DFT results

Within DFT (LDA), the (100) surface plane of Ca3GaAl2Sb (Imm2, No. 44) (10.8 Å film) is found to have an average DOS within approximately ±0.2 eV of the Fermi level of 0.449 states/eV per atom.
Within DFT (r2SCAN), the (10-10) surface plane of Hf2ZrCN2 (P-3m1, No. 164) (11.2 Å film) is found to have an average DOS within approximately ±0.2 eV of the Fermi level of 0.239 states/eV per atom.
Within DFT-PBEsol, the (010) surface plane of MoGeSi (Cmmm, No. 65) (16.2 Å film) is found to have an average DOS within approximately ±0.2 eV of the Fermi level of 0.334 states/eV per atom.
Within DFT (r2SCAN), the (010) surface plane of PdNi3Si4 (P2_1/m, No. 11) (5.1 Å film) is found to have an average DOS within approximately ±0.2 eV of the Fermi level of 0.451 states/eV per atom.
Within DFT (r2SCAN), NiCu5 (C2/m) is found to have an average DOS within approximately ±0.2 eV of the Fermi level of 0.393 states/eV per atom.
The (110) surface plane of ordered Ta0.5Nb0.5Ru (P4/mmm, No. 123) (6.4 Å film) was studied in DFT (LDA), where its average DOS within approximately ±0.2 eV of the Fermi level equals 0.842 states/eV per atom.
The (110) surface plane of NiCuZn2 (Pmmm, No. 47) (10.4 Å film) was studied in DFT-PBEsol, where its average DOS within approximately ±0.2 eV of the Fermi level equals 0.435 states/eV per atom.
Within DFT (LDA), the (001) surface plane of gadolinium nitride (GdN) (Fm-3m, No. 225) (4.9 Å film) is found to have an average DOS within approximately ±0.2 eV of the Fermi level of 0.028 states/eV per atom, a spin polarisation near the Fermi level of 73.02 % and a maximum local spin moment of 6.790 μB.
Within DFT-PBEsol, tungsten (W) is found to have an average DOS within approximately ±0.2 eV of the Fermi level of 0.460 states/eV per atom and an average electron speed at the Fermi level of 8.228 10⁵ m/s.
Within DFT (LDA), the (110) surface plane of Ti4CN3 (P4/mmm, No. 123) (6.4 Å film) is found to have an average DOS within approximately ±0.2 eV of the Fermi level of 0.346 states/eV per atom.
Within DFT-PBEsol, ordered In0.5Ga0.5Sb (Cm, No. 8) is found to have an average DOS within approximately ±0.2 eV of the Fermi level of 0.394 states/eV per atom.
The (11-20) surface of CrNiTe2 (P-3m1) (8.0 Å film) was studied in DFT-PBE, where its average DOS within approximately ±0.2 eV of the Fermi level equals 0.752 states/eV per atom, its spin polarisation near the Fermi level equals 28.37 % and its maximum local spin moment equals 3.028 μB.
Within DFT-PBE, the (100) surface plane of D022 NbPd3 (3.9 Å film) is found to have an average DOS within approximately ±0.2 eV of the Fermi level of 1.208 states/eV per atom.
The (001) surface plane of FeCo2 (I4/mmm, No. 139) (15.9 Å film) was studied in DFT-PBEsol, where its average DOS within approximately ±0.2 eV of the Fermi level equals 1.113 states/eV per atom, its spin polarisation near the Fermi level equals -66.20 % and its maximum local spin moment equals 2.547 μB.
Within DFT-PBE, the (0001) surface plane of ScHf3 (P6_3/mmc, No. 194) (5.0 Å film) is found to have an average DOS within approximately ±0.2 eV of the Fermi level of 1.770 states/eV per atom.
Within DFT (LDA), Bi2Sb2As3Br3 (Cm, No. 8) is found to have an average DOS within approximately ±0.2 eV of the Fermi level of 0.274 states/eV per atom.